First-principles data

r2SCAN predicts that Be3HgS4 (space group P-43m, No. 215) has a C44 of 48.18 GPa, a Poisson's ratio (Hill) of 0.295, a longitudinal sound velocity vl (polycrystalline) of 5.681 km/s, a transverse wave speed cT in a polycrystalline solid of 3.065 km/s and a Debye temperature (elastic) of 396.0 K. MACE-MPA-0 (machine-learned potential) gives Y5NiSe4 (space group I4/m) a C44 of 28.65 GPa, a Poisson's ratio (Hill) of 0.254, a longitudinal sound velocity vl (polycrystalline) of 4.518 km/s, a transverse wave speed cT in a polycrystalline solid of 2.594 km/s and a Debye temperature (elastic) of 296.5 K.